Calculated properties

At the r2SCAN level, AlB2N3 (Imm2) (at 6 GPa) shows a lattice parameter a of 2.705 angstrom, a b-axis length of 8.129 angstrom, a length of lattice vector c of 3.891 angstrom, a calculated density of 3.518 g/cm3, an average nearest-neighbor distance of 1.606 angstrom and a shortest B–X distance (X in the first shell) of 1.563 angstrom.
According to PET-OMAD-S+D3(BJ) (machine-learned potential), Al2CO (R-3m) (at 3 GPa) has a volume per atom of 9.6 Å^3/atom.